First-principles data

We ran RPBE on the (001) surface of TbNiSb2 in P4/nmm and found that its ΔE‡(CO* dissociation, RPBE) is 2.25 eV, its activation barrier E_a for dissociating gaseous CO on the surface, calculated with the RPBE functional is 1.54 eV, its E_ads(dissociated CO, adjacent fragments, RPBE) is 0.04 eV, its E_TS for CO dissociation in RPBE is 1.54 eV and its non-dissociative CO adsorption energy with the RPBE functional is -0.71 eV.